{"formula": "HoSnBi", "sg": "Cmcm, No. 63", "xc": "r2SCAN+rVV10", "remark": "4f moments left out", "net spin moment [Bohr magnetons per atom]": 0.0}
{"formula": "HfSnO4", "sg": "P2/c, No. 13", "xc": "r²SCAN", "mass per unit volume [g/cc]": 8.31, "ΔE vs. competing phases [meV/atom]": 30}